According to r²SCAN+rVV10, monoclinic NbWO3Cl4 in Cm has a formation energy of -1.9 eV per atom. According to r2SCAN, rhombohedral NaHf3P4 in R-3m has a formation energy of -1.2 eV per atom. According to r²SCAN+rVV10, monoclinic Ba2N2Cl in C2/c has a formation energy of -1.5 eV per atom. According to r2SCAN, ScIr3B2 in P6/mmm has a formation energy of -0.7 eV per atom.